Simulation summary

Crystal, Symmetry, System, Method, Theoretical band gap [eV]
GaScO3, P3m1, -, DFT-PBEsol, 1.64
CrB, -, "(001) surface slab, about 7 Å thick, with Fe for the outermost Cr", DFT-PBE, 0.00